First-principles data

| crystal | space group | system | theory | remark | lowest Γ-point phonon frequency excluding acoustic modes (imaginary reported as negative) [cm⁻¹] |
|---|---|---|---|---|---|
| AgCu6Pt | P4/mmm | - | SevenNet-0 (machine-learned potential) | - | 89.83 |
| Fe6InGa3Al2 | Cm | - | SevenNet-l3i5 (machine-learned potential) | doubtful: it relaxed to a cell whose proportions differ from the given one's by over 8% | -81.41 |
| IrNi4Ag | P3m1 | - | MACE-MPA-0 (machine-learned potential) | - | 48.88 |
| LaMnO6Sb | P312 | - | GGA-PBEsol | - | 121.8 |
| WSnPt2S8 | C2/m | - | PET-OMat-S (machine-learned potential) | - | -57.44 |
| LaTaP2 | R-3m | - | PET-MAD-S 1.6 (machine-learned potential) | - | 92.36 |
| BCIr2 | P-6m2 | - | SevenNet-l3i5 (machine-learned potential) | - | -111.8 |
| hexagonal La2O2S | P-3m1 | ε_biax = +4.5% in the (0001) plane | GGA-PBEsol | - | 99.51 |
| AgAuGa2La | P4/nmm | - | MACE-MPA-0 (machine-learned potential) | - | 21.76 |
| AlAs2B3N2 | Pm | - | PET-MAD-S 1.6 (machine-learned potential) | - | -274.0 |
| Ag5Lu | C2/m | - | SevenNet-0 (machine-learned potential) | - | 65.67 |
| Ga2MoTi3 | Cmmm | - | GGA-PBEsol | - | 99.46 |